Ge₅O₁₂H₄ (space group P1̄) | r2SCAN+rVV10 | net magnetic moment μ: 0.00 μB/atom
BaH2 (space group Fm-3m) | HSE06 with spin-orbit coupling where it matters, at 300 K | hole density-of-states effective mass (HSE06): 0.43 m0
SrRu2As2 (space group I4/mmm) | r2SCAN | K0: 84 GPa
NiZn₂CuS₄ (space group I4̄2m) | HSE06 | theoretical minimum direct band gap: 0.82 eV
Cs2BaSrSi2Te6 (space group C2) | r2SCAN | net magnetic moment μ: 0.00 μB/atom
SbSiAs4Te3 (space group P-3) | r2SCAN | ρ_calc: 4.69 g/cc | E_hull (compound itself excluded from the hull): 4 meV per atom | cohesive energy Ec: 2.91 eV atom⁻¹
cubic Cs₃Sb(110) | HSE06, as a correction to r2SCAN+rVV10 | HSE06 ionisation potential (IP): 2.10 eV | HSE06 electron affinity of the most stable surface: 0.51 eV; vs observed: Cs3Sb (DO3, Fm-3m): electron affinity = 0.45 eV (film, approximate, p-type photocathode layer with excess Sb, optical absorption and photoemission); Cs3Sb (phase not stated): ionisation energy = 2 eV (sum of gap and electron affinity)
W₂Nb₃Si₃C (space group P6₃/mcm) | r2SCAN+rVV10 | ΔHf: -0.55 eV atom⁻¹
Ti₂Cr₂O₇ (space group P2₁/c) | r2SCAN+U | G-modulus: 104 GPa | Young's modulus: 268 GPa
Sn₉In₉Au₁₇Ni (space group P31m) | r2SCAN | mean atomic volume: 22.2 A^3/atom
YbCoGe2 (space group Cmcm) | r2SCAN | net magnetic moment μ: 0.00 μB/atom
SiPCl (space group R3m) | r2SCAN+rVV10 | G-modulus: 19 GPa | Young's modulus: 48 GPa